Crystal & Space group & System & Functional & Remark & Result \\
\hline
Ca₅O₆Zn & C2/m & - & r²SCAN & - & rms displacement along one axis at 0 K (Ca) 0.044 Å; rms displacement along one axis at 0 K (Zn) 0.059 Å; rms displacement along one axis at 0 K (O) 0.060 Å \\
TeZn & - & - & r2SCAN+rVV10 & - & specific heat at 300 K 0.251 J/(g K) \\
Cl₆CoCs₂K & Immm & - & r2SCAN+U+rVV10 & - & highest phonon frequency 313 cm-1; highest longitudinal phonon frequency at gamma 313 cm-1; mean phonon frequency 129 cm-1; Debye temperature of the mean phonon frequency 247 K; widest phonon gap 23 cm-1; zero point energy 24.0 meV/atom \\
AsBO₅Pb & P3₁ & - & r²SCAN & without LO-TO splitting & highest zone-center phonon 1125 cm-1 \\
α-Cl₄Th & - & temp. 300 K & r2SCAN+rVV10 & - & frequency below which heat is carried in 100 nm grains (50%) 34 cm-1; frequency below which heat is carried in 100 nm grains (90%) 101 cm-1 \\
CoPTa₄ & P4/mcc & - & r²SCAN & - & mean on site force constant (Ta) 201 N/m; mean on site force constant (Co) 225 N/m; mean on site force constant (P) 188 N/m \\
OSeZn₂ & I4̄2d & temp. 300 K & r²SCAN & - & lattice thermal conductivity 11 W/(m K); isotopically pure lattice thermal conductivity 12 W/(m K); lattice thermal conductivity in 100 nm grains 5.7 W/(m K); lattice thermal diffusivity 5.0 mm²/s; isochoric heat capacity 2.24 MJ/(m³ K); heat capacity weighted anharmonic linewidth percent of frequency 1.0 \\
AlCrF₆In & C2 & temp. 300 K & r2SCAN+U & - & lattice thermal conductivity 0.84 W/(m K); isotopically pure lattice thermal conductivity 0.84 W/(m K); lattice thermal conductivity in 100 nm grains 0.80 W/(m K); lattice thermal diffusivity 0.39 mm²/s; isochoric heat capacity 2.15 MJ/(m³ K); heat capacity weighted anharmonic linewidth percent of frequency 7.0 \\